## Ba3In2O6 in I4/mmm, -1.2% uniaxial strain along [001]
DFT (PBE) results
energy relative to the unstrained cell: 0.966 meV/atom
uniaxial stress, positive in tension: -1.423 GPa